Simulation summary

Within Hartree-Fock, orthorhombic ThTlAuSe3 [Cmcm] is found to have a median energy of the optical transitions of 10.88 eV.

Within DFT (LDA), γ-GeTe [Pnma] (at p = 2 GPa) is found to have a median energy of the optical transitions of 1.112 eV and a density of states within about 0.4 eV of the Fermi level of 0.194 states/eV per atom.

rhombohedral BeZn6S7 [R3m] was studied in DFT (r2SCAN), where its median energy of the optical transitions equals 6.944 eV.

Within DFT (r2SCAN), trigonal Mg2SiO4 [P-3m1] (uniaxial strain ∥ [1-100]: -2.25%, transverse dimensions constant) is found to have a median energy of the optical transitions of 13.41 eV, an energy relative to the unstrained cell of 3.582 meV/atom and a uniaxial stress, positive in tension of -4.850 GPa.

rhombohedral SrPdH6 [R-3m] was studied in HSE06+BSE, where its median energy of the optical transitions equals 4.630 eV.

Within hybrid DFT (HSE06), orthorhombic ZnGeP2 [Aem2] is found to have a median energy of the optical transitions of 5.055 eV and an energy relative to the I-42d order of 36.95 meV/atom.

Within DFT (PBEsol), monoclinic Cu2SiSe3 [Cc] ((100) plane strained biaxially by +3%) is found to have a median energy of the optical transitions of 2.557 eV, an energy relative to the unstrained cell of 15.50 meV/atom and a mean in-plane stress, positive in tension of 3.976 GPa.

trigonal Pb2H3Cl [P-3m1] (same cell size and shape as Pb2H3Br) was studied in HSE06+BSE, where its median energy of the optical transitions equals 3.860 eV.

Within r²SCAN-L, triclinic CH6N3O4Re [P-1] is found to have a median energy of the optical transitions of 7.742 eV.

cubic CaHfPb2O6 [F-43m] was studied in DFT (PBEsol), where its median energy of the optical transitions equals 6.007 eV.

wolframite InNbO4 (+1.5% [010] uniaxial strain) was studied in LAK, where its median energy of the optical transitions equals 7.208 eV, its energy relative to the unstrained cell equals 1.207 meV/atom and its uniaxial stress, positive in tension equals 2.365 GPa.

orthorhombic Sr3ZnO4 [Amm2] (same cell size and shape as Ba3ZnO4) was studied in DFT (PBEsol), where its median energy of the optical transitions equals 6.457 eV.

Within DFT (PBEsol), monoclinic Li6Pb4TaNbN8 [C2] (same cell size and shape as Li6Ba4TaNbN8) is found to have a median energy of the optical transitions of 4.160 eV.

tetragonal Hf2ZrSiS8 [P-42m] was studied in DFT (r2SCAN), where its median energy of the optical transitions equals 4.574 eV.

Within DFT (r2SCAN), antifluorite Mg2Ge is found to have a median energy of the optical transitions of 3.246 eV.

tetragonal CuGa4AlTe8 [P-42m] (+3% [001] uniaxial strain) was studied in DFT (PBEsol), where its median energy of the optical transitions equals 3.085 eV, its energy relative to the unstrained cell equals 3.070 meV/atom and its uniaxial stress, positive in tension equals 1.149 GPa.